Calculated properties

Si(001) 2x1 (rest of the surface covered with Cl), reaction Ga(CH3)3(g) → Ga(CH3)2* + CH3* (dissociative adsorption) at the two atoms of one dimer (bare Si and bare Si), 2.36 nm² cell | r2SCAN+rVV10 | ZPE correction to E_ads (before reaction): 0.09 eV | ΔZPE of reaction from the separated reactants to the product: 0.12 eV